HSE06+D3 gives an isolated sheet of monoclinic ordered SnS0.5Se1.5 (Cm, monoclinic) (2-layer) a mean nearest-neighbour distance of 2.636 Å, a thickness d from the bottommost to the topmost atom of 9.511 Å and an average layer spacing d_avg of 6.350 Å.
DFT-HSE06 gives the (1 0 0) face of monoclinic CaAlSiN3 (P21, monoclinic) (14.7 Å thick layer) a mean nearest-neighbour distance of 1.863 Å, an extent of the slab's atomic coordinates along the surface normal of 13.26 Å and a separation of the closest pair of atoms of 1.716 Å.
DFT-r2SCAN predicts that the (1 1 0) face of tetragonal CaLaZn (I4mm, tetragonal) (10.2 Å thick layer) has a mean nearest-neighbour distance of 3.090 Å, an extent of the slab's atomic coordinates along the surface normal of 7.789 Å and a separation of the closest pair of atoms of 3.042 Å.
DFT-r2SCAN gives the (1 1 0) face of cubic RuCoGa2 (Fm-3m, cubic) (8.3 Å thick layer) a mean nearest-neighbour distance of 2.492 Å, an extent of the slab's atomic coordinates along the surface normal of 6.421 Å and a separation of the closest pair of atoms of 2.446 Å.
DFT-HSE06 predicts that the (1 0 0) face of tetragonal ordered Mg0.5Cd0.5S (P-4m2, tetragonal) (18.3 Å thick layer) has a mean nearest-neighbour distance of 2.461 Å, an extent of the slab's atomic coordinates along the surface normal of 16.66 Å and a separation of the closest pair of atoms of 2.371 Å.
DFT-PBEsol gives a (100) film of Sr2IrO3 (about 7 Å thick (on the ordered crystal's own axes), with Co for the outermost Ir) a mean nearest-neighbour distance of 2.084 Å, a thickness d from the bottommost to the topmost atom of 5.412 Å and a first-neighbor distance from a substitutional site to the film's host atoms of 1.894 Å.
DFT-r2SCAN gives the (1 1 0) face of monoclinic Zr8N2O3 (C2/m, monoclinic) (5.5 Å thick layer) a mean nearest-neighbour distance of 2.177 Å, an extent of the slab's atomic coordinates along the surface normal of 3.702 Å and a separation of the closest pair of atoms of 2.147 Å.
DFT-r2SCAN predicts that the (11-20) face of trigonal ordered Sn0.5Si1.5GeC (P3m1, trigonal) (3.6 Å thick layer) has a mean nearest-neighbour distance of 2.015 Å, an extent of the slab's atomic coordinates along the surface normal of 2.750 Å and a separation of the closest pair of atoms of 1.775 Å.
DFT-PBEsol gives the (10-11) face of rhombohedral Co3Ni2 (R-3m, rhombohedral) (8.5 Å thick layer) a mean nearest-neighbour distance of 2.387 Å, an extent of the slab's atomic coordinates along the surface normal of 7.807 Å and a separation of the closest pair of atoms of 2.352 Å.
DFT-PBEsol gives the (0001) face of hexagonal Eu (P63/mmc, hexagonal) (12.2 Å thick layer) a mean nearest-neighbour distance of 3.721 Å, an extent of the slab's atomic coordinates along the surface normal of 9.075 Å and a separation of the closest pair of atoms of 3.721 Å.
DFT-HSE06 predicts that the (1 0 1) face of tetragonal KGaPo2 (I4/mcm, tetragonal) (8.2 Å thick layer) has a mean nearest-neighbour distance of 2.887 Å, an extent of the slab's atomic coordinates along the surface normal of 6.951 Å and a separation of the closest pair of atoms of 2.555 Å.
DFT-r2SCAN gives the (110) surface of PdNi4 (I4/m) (4.0 Å film) a mean nearest-neighbour distance of 2.372 Å, an extent of the slab's atomic coordinates along the surface normal of 2.845 Å and a separation of the closest pair of atoms of 2.341 Å.
DFT-PBEsol gives the (1 1 0) face of cubic Co2AlSi (Fm-3m, cubic) (7.9 Å thick layer) a mean nearest-neighbour distance of 2.351 Å, an extent of the slab's atomic coordinates along the surface normal of 6.372 Å and a separation of the closest pair of atoms of 2.310 Å.
DFT-r2SCAN predicts that the (110) surface of PtPd2Cu (Cmcm) (10.8 Å film) has a mean nearest-neighbour distance of 2.630 Å, an extent of the slab's atomic coordinates along the surface normal of 9.286 Å and a separation of the closest pair of atoms of 2.594 Å.
DFT-r2SCAN gives the (100) surface of Y2Co2Zn (Immm) (8.1 Å film) a mean nearest-neighbour distance of 2.461 Å, an extent of the slab's atomic coordinates along the surface normal of 6.239 Å and a separation of the closest pair of atoms of 2.186 Å.
DFT-PBEsol predicts that a film, in (100) orientation, of Y2RhNiAl (approximately 8 Å thick, indexed in the ordered unit cell, with In on the outermost Al sites) has a mean nearest-neighbour distance of 2.597 Å, a thickness d from the bottommost to the topmost atom of 6.730 Å and a first-neighbor distance from a substitutional site to the film's host atoms of 2.667 Å.